Calculations on Tl2U2O7 (Imma) with PBEsol yield a calculated band gap of 1.64 eV.

Calculations on tetragonal AsLa2Te (P4/mmm) with PBE yield a calculated band gap of 0.00 eV.

With HSE06+D3, we obtain for alpha-I3InO9 a calculated band gap of 5.05 eV.

With HSE06+D3, we obtain for monoclinic Al3As3Be2I4 (C2) a calculated band gap of 2.54 eV.

With r2SCAN, we obtain for β-O3PbTe a calculated band gap of 3.19 eV.

In the lab, Al2S3 (P61) shows a band gap of 4.1 eV. With HSE06+D3, we obtain for monoclinic Al2S3 (Cc) a calculated band gap of 3.88 eV.

With HSE06+D3, we obtain for Bi2Zn5Si4F36 (P-3) a calculated band gap of 4.87 eV.

With r2SCAN, we obtain for monoclinic P5S2Si8 (C2/m) a calculated band gap of 0.88 eV.

Calculations on monoclinic La2LiNbO6 (P21/c) with r2SCAN yield a calculated band gap of 3.95 eV.

With r2SCAN, we obtain for TlTaF6 (R-3) a calculated band gap of 5.48 eV.

Calculations on PbZr3Si4O16 (P-4m2) with HSE06 yield a calculated band gap of 3.44 eV.

Calculations on trigonal MoSn3Ti4 (P-31m) with r2SCAN yield a calculated band gap of 0.00 eV.

With HSE06, we obtain for trigonal AgF6Li (P-31c) a calculated band gap of 3.61 eV.

With r2SCAN, we obtain for tetragonal BaN8Na2V4 (I4/mmm) a calculated band gap of 0.10 eV.

With r2SCAN, we obtain for AlMoReO8 (Cm) a calculated band gap of 3.47 eV.

With r²SCAN+rVV10, we obtain for orthorhombic AlBrSe2Tl2 (Cccm) a calculated band gap of 1.58 eV.